At the r²SCAN level, TiSi2 (Strukturbericht C54), (113) twin boundary, Sn on Si site (substituting on the most compressed Si site, one solute atom per 0.72 nm², with a the shortest axis and c the longest) (remark: not checked against measurements) shows a ΔE_seg from a substitutional site in bulk TiSi2 (negative = attractive) of 0.50 eV.